Calculations on a sheet of WMoS2Se2 in Pm (3 layers) with HSE06@PBE (remark: doubtful: the step to a band edge, which was taken from another method's bands, may not hold here) yield an electron affinity χ of 5.29 eV. Calculations on a slab cut parallel to the (010) plane of calcium fluoride (CaF₂) (about 7 Å thick, with Cl for the outermost F) with PBEsol+D3(BJ) yield an ionisation energy of 8.02 eV.